First-principles data

a free-standing (101) film of 6 cation layers cut from polar orthorhombic (Pca21) Hf0.5Zr0.5O2 (polar axis c, Hf and Zr in alternate planes, with 3 H2O taken up on each face and 1 × (H⁺ taken off on the positive face and H⁺ added on the negative face) per 37 Å² cell) was studied in HSE06 on r2SCAN+rVV10 geometries (remark: this method missed its lab check; sensitive to the arrangement of H; the k-mesh can miss a band edge), where its ionisation energy from the bulk band edge (polarisation's positive face) equals 7.60 eV and its IE from the bulk valence band edge (P⁻ face) equals 6.20 eV.
a free-standing (011) slab of nonpolar orthorhombic (Pbcn) HfO2 with 7 cation layers (indices in the a, b, c = 4.9, 5.7, 5.2 Å setting, adsorbate-free) was studied in one-shot HSE06 on r2SCAN+rVV10 orbitals and geometries (remark: this method missed its lab check; the k-mesh can miss a band edge), where its depth of the bulk valence band maximum below the average of the two surface vacuum levels equals 8.72 eV.
a free-standing ZrO2 slab (parent phase: polar orthorhombic Pca21, orientation: (111), cation layers: 3) (polar axis along c, 4 O per surface replaced by 2 F each, per 46 Å² cell) was studied in one-shot HSE06 on r2SCAN+rVV10 orbitals and geometries (remark: not checked against measurements; it may have no barrier to the lower form; only metastable; the k-mesh can miss a band edge), where its ionization potential (IP) on the positive-polarization side equals 10.21 eV, its ionization potential (IP) of the negative polar face equals 10.73 eV, its Eea (positively polarised face) equals 4.25 eV, its EA of the negatively polarized surface equals 4.77 eV and its calculated bandgap (counting any surface states) equals 6.0 eV.
an unsupported (100) nanosheet of 4 cation layers taken from cubic rock-salt AlN (Fm-3m) (uncovered surfaces) was studied in r2SCAN+rVV10 (remark: the same calculation in HSE06 missed its lab check; the k-mesh can miss a band edge), where its depth of the bulk valence band maximum below the average of the two surface vacuum levels equals 4.81 eV.
a free-standing (10-11) film of 4 cation layers cut from hexagonal (P-3m1) La2O3 (indices in the a, b, c = 3.9, 3.9, 6.1 Å setting, adsorbate-free) was studied in HSE06 on r2SCAN+rVV10 geometries (remark: not checked against measurements; the k-mesh can miss a band edge), where its VBM depth below the mean vacuum level of the two faces equals 2.83 eV, its EA (average of both surfaces) equals 0.83 eV and its calculated bandgap (counting any surface states) equals 2.0 eV.
an unsupported ultrathin film of rutile-phase SnO2 (P42/mnm) consisting of 6 cation planes parallel to (101) (1 O removed per 27 Å² of each surface, with 2 Cl added in place of each) was studied in r2SCAN+rVV10 (remark: not checked against measurements; the k-mesh can miss a band edge), where its VBM depth below the mean vacuum level of the two faces equals 7.63 eV, its EA (average of both surfaces) equals 6.44 eV and its calculated bandgap (counting any surface states) equals 1.2 eV.
a free-standing (0001) film of 6 cation layers cut from layered hexagonal (P63/mmc) ZnO (indices in the a, b, c = 3.4, 3.4, 4.4 Å setting, adsorbate-free) was studied in HSE06 on r2SCAN+rVV10 geometries (remark: not checked against measurements; the k-mesh can miss a band edge), where its VBM depth below the mean vacuum level of the two faces equals 6.48 eV, its EA (average of both surfaces) equals 3.56 eV and its calculated bandgap (counting any surface states) equals 2.9 eV.
Within r2SCAN+rVV10, an isolated Al2O3(001) slab of 6 cation layers built from the θ phase (C2/m) (indexed on a 11.8 × 2.9 × 5.6 Å cell, 2×1 cell, with 1 × (3 O replaced by 2 N) on each face per 34 Å² cell) (remark: not checked against measurements; the k-mesh can miss a band edge) is found to have a VBM depth below the mean vacuum level of the two faces of 7.19 eV, an EA (average of both surfaces) of 3.52 eV and a calculated bandgap (counting any surface states) of 3.7 eV.